First-principles data

crystal & space group & system & functional & remark & on-site force constant of Mg (softest direction) [eV/Å²] & on-site force constant of Mg (intermediate direction) [eV/Å²] & on-site force constant of Mg (stiffest direction) [eV/Å²] \\
\hline
zinc blende Ge0.5Si0.5 & F-43m & Si-site Mg, ordered model, neutral, 2 unpaired electrons & DFT-PBEsol & rough, as its electronic state depends on the k-points & 5.6 & 5.6 & 7.6 \\